DFT results

tetragonal strontium hafnium titanium oxide (Sr2HfTiO6) (P4/mmm) (+1.5% biaxial strain in the (001) plane) was studied in DFT-PBEsol, where its strain component in the direction normal to (001) equals -0.702 %.

tetragonal barium tin titanium oxide (Ba2SnTiO6) (P4/mmm) (+4.5% biaxial strain in the (001) plane, other dimensions held) was studied in DFT-PBE, where its total energy per atom referenced to zero strain equals 52.20 meV/atom and its average in-plane stress (σ_xx + σ_yy)/2 (tensile > 0) equals 12.12 GPa.

rhombohedral AsLi2O6Ta (R3) (-1.2% biaxial strain in the (0001) plane) was studied in HSE06@PBE, where its theoretical E_gap equals 4.44 eV.

cubic cobalt cadmium carbide (Co3Cd2C) (P4_332) was studied in DFT-PBE, where its atomic volume equals 12.5 Å³/atom.